| Crystal | Case | Method | Remark | Result |
|---|---|---|---|---|
| diamond cubic Si | complex formed by a carbon substitutional and an indium substitutional, charge -1, atom: Si with 3 Si at 2.33 to 2.35 Å and 1 In at 2.56 Å, 2.6 Å from the defect | r²SCAN ΔSCF | such values missed their lab check; one k-point can split like atoms by about 0.3 eV; the frozen core may make Si's shifts 10 to 20% too large | Si 2p core-electron binding energy shift (ΔCEBE) relative to the pristine lattice -0.79 eV; initial-state contribution to the Si 2p core-level shift relative to the perfect crystal -0.72 eV; core-hole screening component of the silicon 2p XPS chemical shift vs. the defect-free crystal -0.07 eV |
| nitrided SiO2 on Si(001) | Si atom (bonded to 4 O at 1.61 to 1.63 Å; bonded to the added O; 1.6 Å into the amorphous SiO2 from the interface) at an N dangling bond (backed by two Si) with O in place of the N (charge 0; 1.9 Å into the amorphous SiO2 from the interface) in a stack | HSE06 ΔSCF | atoms' shifts narrowly missed their lab check; one small model of the interface; the frozen core made Si's shifts 12% too large in test molecules; includes this model's interface dipole | Si 2p XPS chemical shift from the mean binding energy inside the defect-free silicon 3.78 eV |
| nitrided SiO2 on the (11-20) face of 4H-SiC | Si atom (bonded to 4 O at 1.60 to 1.63 Å; 5.6 Å into the amorphous SiO2 from the interface) in a stack | HSE06 ΔSCF | atoms' shifts narrowly missed their lab check; one small model of the interface; the frozen core made Si's shifts 12% too large in test molecules; includes this model's interface dipole | ΔEB(Si 2p) referenced to the average line position inside the 4H-SiC layer 2.76 eV |